Simulation summary

The B_Ga–O_As complex in zinc-blende GaAs (charge 0, spin 1/2, about C3v symmetry, nucleus: Ga with 4 As at 2.46 Å, 7.62 Å from the atom with the most spin, mean of 3 alike) was studied in HSE06 hybrid DFT (remark: this charge is never the stable one), where its net spin within the atom's Voronoi cell equals 0.005 electrons, its local s-channel spin population (PAW-sphere projection) equals 0.002 electrons, its N_p↑ − N_p↓ in the atom's PAW sphere equals 0.002 electrons and its integrated d spin density inside the atomic PAW sphere equals 0.001 electrons.
Within DD-PBE0 on HSE06 geometries, Ta on Si's site in 4H-SiC in P63mc (4H polytype, charge 0, spin 1/2, on the quasi-cubic site of Si, about C1 symmetry, nucleus: Si with 4 C at 1.85 to 1.89 Å, 3.18 Å from the atom with the most spin, mean of 2 alike) (remark: not fully relaxed) is found to have a net spin within the atom's Voronoi cell of 0.014 electrons.
Ta on Zr's site next to interstitial H in monoclinic ZrO2 in P21/c (charge -1, spin 1/2, about C1 symmetry, nucleus: Ta with 1 H at 1.81 Å and 7 O at 2.07 to 2.32 Å, part of the defect and with the most spin) was studied in DD-PBE0 on HSE06 geometries, where its net spin within the atom's Voronoi cell equals 0.664 electrons.
The F_O–F_O complex in HfO₂ in Pca2₁, No. 29 (charge -1, spin 1/2, on the O site with 3 Hf at a mean 2.10 Å and the O site with 4 Hf at a mean 2.18 Å, about C1 symmetry, nucleus: Hf with 7 O at 2.03 to 2.27 Å, 5.87 Å from the atom with the most spin) was studied in HSE06 hybrid DFT (remark: this charge is never the stable one; the electron may be partly the host's own), where its net spin within the atom's Voronoi cell equals 0.003 electrons and its integrated d spin density inside the atomic PAW sphere equals 0.003 electrons.
Within r2SCAN on HSE06 geometries, the In_Si–Coᵢ complex in c-Si (charge 0, spin 1, about C3v symmetry, nucleus: Si with 4 Si at 2.36 to 2.39 Å and 1 Co at 2.73 Å, 2.73 Å from the atom with the most spin, mean of 3 alike) is found to have a net spin within the atom's Voronoi cell of -0.009 electrons.
Within DD-PBE0 on HSE06 geometries, the Hf_In–V_In complex in cubic In₂O₃ (charge -1, spin 1/2, on the In site with 6 O at a mean 2.18 Å and the In site with 6 O at a mean 2.19 Å, about C1 symmetry, nucleus: Hf with 6 O at 1.97 to 2.24 Å, part of the defect, 5.39 Å from the atom with the most spin) (remark: this charge is never the stable one) is found to have a net spin within the atom's Voronoi cell of 0.000 electrons.
Cd on Si's site in zinc-blende SiGe in F-43m (an ordered alloy, charge -1, spin 1/2, about Cs symmetry, nucleus: Si with 4 Ge at 2.40 Å, 5.95 Å from the atom with the most spin, mean of 2 alike) was studied in HSE06 hybrid DFT (remark: sensitive to the k-mesh), where its net spin within the atom's Voronoi cell equals 0.016 electrons, its local s-channel spin population (PAW-sphere projection) equals 0.001 electrons, its N_p↑ − N_p↓ in the atom's PAW sphere equals 0.006 electrons and its integrated d spin density inside the atomic PAW sphere equals 0.001 electrons.
The La_Zr–Ta_Hf complex in ordered Hf₀.₅Zr₀.₅O₂ in Pc, No. 7 (polar orthorhombic phase, Hf and Zr in alternate (001) planes, charge -1, spin 1/2, about C1 symmetry, nucleus: Hf with 7 O at 2.05 to 2.26 Å, 3.83 Å from the atom with the most spin) was studied in HSE06 hybrid DFT, where its net spin within the atom's Voronoi cell equals 0.004 electrons and its integrated d spin density inside the atomic PAW sphere equals 0.003 electrons.